r2SCAN+rVV10 gives the ligand transfer F* + SiCl2(CH3)2 → Cl* + SiFCl(CH3)2, which hands Cl to a top Hf atom (originally bonded to 6 F) on HfF4 (100) (1.52 nm² cell) a Cl-Hf distance of the newly formed bond in the product of 2.30 Å.
r2SCAN+rVV10 gives the ligand transfer F* + AlCl2(CH3) → Cl* + AlFCl(CH3), which hands Cl to a top Hf atom (originally bonded to 5 F and 1 O) on am-HfO2 with 6.7 F per nm² of surface (1.19 nm² cell) (remark: one patch of a glass that a learned potential made; the surface is metastable, as it has a lower form) a Cl-Hf distance of the newly formed bond in the product of 2.35 Å.